DFT results

| Formula | Symmetry | Theory | Remark | Result |
|---|---|---|---|---|
| hexagonal YFrTe2 | #194 | DFT (LDA) | - | orientationally averaged effective hole mass (harmonic average) 0.392 m₀; isotropic shear modulus μ (Hill approximation) 18.15 GPa; Hill-averaged Young's modulus 45.97 GPa; elastic stiffness constant C11 49.93 GPa; elastic stiffness constant C12 20.66 GPa |
| rhombohedral PbB2ZrO6 | #148 | DFT-PBEsol | - | orientationally averaged effective hole mass (harmonic average) 1.842 m₀; isotropic shear modulus μ (Hill approximation) 45.34 GPa; Hill-averaged Young's modulus 119.8 GPa; elastic stiffness constant C11 243.2 GPa; elastic stiffness constant C12 89.74 GPa; elastic stiffness constant C13 82.15 GPa |
| monoclinic Mg4SrS2O3 | #8 | mTASK | doubtful | orientationally averaged effective hole mass (harmonic average) 0.981 m₀ |
| Pb6SSeTe4 | P3m1 | DFT (LDA) | doubtful | orientationally averaged effective hole mass (harmonic average) 0.079 m₀ |
| trigonal AlAuS2 | #156 | DFT (LDA) | - | orientationally averaged effective hole mass (harmonic average) 0.498 m₀ |
| monoclinic BiLaO2Se | #11 | DFT-r2SCAN | doubtful | orientationally averaged effective hole mass (harmonic average) 1.009 m₀ |
| Lu4C3 | I-43d | DFT-r2SCAN | - | orientationally averaged effective hole mass (harmonic average) 0.185 m₀ |
| KNaSbH | P3m1 | DFT-r2SCAN | - | orientationally averaged effective hole mass (harmonic average) 0.710 m₀ |
| tetragonal TiCdLi2O4 | #82 | r2SCAN+D3(BJ) | - | orientationally averaged effective hole mass (harmonic average) 2.483 m₀; highest phonon frequency at q = 0 for the cell used in the calculation 735.0 cm-1 |
| rhombohedral LaLiS2 | #160 | WC | - | orientationally averaged effective hole mass (harmonic average) 0.849 m₀ |
| tetragonal Ag3CuTl4S4 | #121 | r2SCAN+rVV10 | - | orientationally averaged effective hole mass (harmonic average) 0.719 m₀; highest phonon frequency at q = 0 for the cell used in the calculation 242.4 cm-1 |
| monoclinic RbAsS2 | #9 | TPSS | doubtful | orientationally averaged effective hole mass (harmonic average) 2.184 m₀ |
| tetragonal RbNaS | #131 | DFT-PBEsol | - | orientationally averaged effective hole mass (harmonic average) 2.270 m₀ |
| orthorhombic Bi2CdSr2 | #36 | TASK | - | orientationally averaged effective hole mass (harmonic average) 0.332 m₀ |
| ZnSiN2 | I-42d | GLLB-SC | - | orientationally averaged effective hole mass (harmonic average) 1.411 m₀ |
| monoclinic ordered RbKSe0.75S0.25 | #6 | DFT-r2SCAN | - | orientationally averaged effective hole mass (harmonic average) 1.670 m₀; highest phonon frequency at q = 0 for the cell used in the calculation 181.9 cm-1; excess enthalpy over a mechanical mixture of Pnma RbKS and Pnma RbKSe 1.846 meV/atom |
| monoclinic Pb6S5Se | #12 | DFT-HSE06 | doubtful | orientationally averaged effective hole mass (harmonic average) 0.143 m₀ |
| triclinic ordered Mg0.5Zn0.5SiSb0.5P1.5 | #1 | DFT-PBEsol | - | orientationally averaged effective hole mass (harmonic average) 0.253 m₀; isotropic shear modulus μ (Hill approximation) 35.82 GPa; Hill-averaged Young's modulus 92.11 GPa; highest phonon frequency at q = 0 for the cell used in the calculation 464.5 cm-1; excess enthalpy over a mechanical mixture of I-4 MgZnSi2P4 and I-4 MgZnSi2Sb4 31.07 meV/atom; polycrystalline Poisson's ratio ν (Hill average) 0.286 |
| monoclinic Ba2SiS2Se2 | #11 | DFT-r2SCAN | doubtful | orientationally averaged effective hole mass (harmonic average) 1.139 m₀ |
| InGa3S2Se4 | Cm | DFT-r2SCAN | - | orientationally averaged effective hole mass (harmonic average) 0.425 m₀; highest phonon frequency at q = 0 for the cell used in the calculation 374.9 cm-1; excess enthalpy over a mechanical mixture of I41md In2SSe2 and I41md Ga2SSe2 0.811 meV/atom |
| trigonal Mn3HgSe3Te | #156 | r2SCAN+rVV10 | not the ground state | orientationally averaged effective hole mass (harmonic average) 0.189 m₀; largest single-site spin moment (m_max) 4.556 μB |
| RbKAuP | Ama2 | DFT-PBEsol | - | orientationally averaged effective hole mass (harmonic average) 1.627 m₀; isotropic shear modulus μ (Hill approximation) 9.60 GPa; Hill-averaged Young's modulus 25.30 GPa; polycrystalline Poisson's ratio ν (Hill average) 0.317; polycrystalline longitudinal sound velocity 2.658 km/s |
| rhombohedral AlLaCO | #166 | DFT (LDA) | - | orientationally averaged effective hole mass (harmonic average) 0.759 m₀ |
| monoclinic ZrCu2Sr2Se5 | #12 | HLE16 | - | orientationally averaged effective hole mass (harmonic average) 0.687 m₀ |
| triclinic Sc2ZnSSe3 | #1 | DFT-r2SCAN | - | orientationally averaged effective hole mass (harmonic average) 2.466 m₀; highest phonon frequency at q = 0 for the cell used in the calculation 337.9 cm-1 |
| rhombohedral AgAl4LaS8 | #160 | DFT-PBEsol | - | orientationally averaged effective hole mass (harmonic average) 0.833 m₀; isotropic shear modulus μ (Hill approximation) 35.88 GPa; Hill-averaged Young's modulus 92.44 GPa; elastic stiffness constant C11 135.9 GPa; elastic stiffness constant C12 45.33 GPa |
| GaPSe4 | P-42c | GLLB-SC | - | orientationally averaged effective hole mass (harmonic average) 1.106 m₀ |
| Cd4MgSeTe4 | R3m | AM05 | - | orientationally averaged effective hole mass (harmonic average) 0.217 m₀ |
| orthorhombic La4Se3SF4 | #42 | vdW-DF2 | - | orientationally averaged effective hole mass (harmonic average) 0.638 m₀; excess enthalpy over a mechanical mixture of P-6m2 LaSF and P-6m2 LaSeF 5.038 meV/atom |
| triclinic ordered Hf0.75Ti0.25Se2 | #1 | SCAN | - | orientationally averaged effective hole mass (harmonic average) 0.332 m₀ |
| Zn3ZrTi2N6 | P31m | DFT-PBEsol | - | orientationally averaged effective hole mass (harmonic average) 0.444 m₀; isotropic shear modulus μ (Hill approximation) 60.07 GPa; Hill-averaged Young's modulus 163.6 GPa; highest phonon frequency at q = 0 for the cell used in the calculation 687.0 cm-1; excess enthalpy over a mechanical mixture of P3m1 ZnZrN2 and P3m1 ZnTiN2 10.04 meV/atom; polycrystalline Poisson's ratio ν (Hill average) 0.361 |
| monoclinic InNaK2I4 | #10 | DFT (LDA) | - | orientationally averaged effective hole mass (harmonic average) 0.992 m₀ |